According to r2SCAN+rVV10, a shorted FeCAP made of (001)-oriented Pca21 Hf₀.₅Zr₀.₅O₂ and W(110) electrodes (8 cation planes thick, ordered alloy, bcc W strained to fit the film, abrupt single-domain model, polarization counted from cubic fluorite, with 1/2 F added for each outermost cation at its top interface, polarized toward the top interface, at the interface that the polarization points away from) (remark: not checked against measurements) has an areal density of contacts between oxygen in the film and tungsten in the electrode of 18.9 per nm², a smallest interatomic separation between film-side O and electrode-side W of 2.06 Å, an interatomic distance averaged over O(film)···W(electrode) contacts of 2.17 Å, an areal density of contacts between zirconium in the film and tungsten in the electrode of 13.9 per nm², a smallest interatomic separation between film-side Zr and electrode-side W of 2.95 Å and an interatomic distance averaged over Zr(film)···W(electrode) contacts of 3.42 Å.